First-principles data

Calculations on K2 Mo2 O8 Zn1 (space group P-4, no. 81) with r²SCAN+rVV10 yield an E_form of -2.12 eV/atom.
Calculations on Mg1 Te2 (space group Pnnm, no. 58) with r²SCANh yield an E_form of -0.71 eV/atom.
Calculations on Ag4 Sn1 (space group I4/m, no. 87) with r²SCAN+rVV10 yield an E_form of 0.01 eV/atom.
With r2SCAN, we obtain for 4H-GaN an E_form of -0.65 eV/atom.
With r2SCAN, we obtain for Sb6 Sn5 (space group P4/nmm, no. 129) an E_form of 0.02 eV/atom.
Calculations on TiMo2C3 (space group P63/mmc) with r2SCAN yield an E_form of -0.49 eV/atom.
With r2SCAN, we obtain for Sc1 Se2 Tl1 (space group P63/mmc, no. 194) an E_form of -1.46 eV/atom.
Calculations on Cs1 Cu1 S3 Te1 (space group P213, no. 198) with r²SCAN+rVV10 yield an E_form of -0.56 eV/atom.
With r²SCAN+U, we obtain for Cs2 Mo4 O13 (space group P63, no. 173) an E_form of -2.03 eV/atom.
Calculations on Ac3 Ag3 As4 (space group I-43d, no. 220) with r2SCAN yield an E_form of -0.90 eV/atom.
Calculations on Bi2 Te3 Y2 (space group R-3m, no. 166) with r²SCAN+D4 yield an E_form of -1.14 eV/atom.
Calculations on Al3 Co2 Lu1 (space group P6/mmm, no. 191) with r2SCAN yield an E_form of -0.42 eV/atom.
Calculations on Mo2O3(PO4)2 (space group Cm) with r²SCAN+U yield an E_form of -2.13 eV/atom.
With PBEsol, we obtain for Ag1 O8 Ta3 (space group P-1, no. 2) an E_form of -2.51 eV/atom.
Calculations on Ag1 N3 Nb2 O3 Th1 (space group R3, no. 146) with HSE06 yield an E_form of -1.66 eV/atom.
Calculations on O1 Rb10 (space group P4/m, no. 83) (no spin) with r2SCAN yield an E_form of -0.28 eV/atom.